## gas-phase dissociation TaCl5(py) → TaCl5 + pyridine, py: pyridine
PBE0-D3(BJ)//ωB97X-D3(BJ) results
remark: not checked against measurements
bond dissociation energy at 0 K: 1.26 eV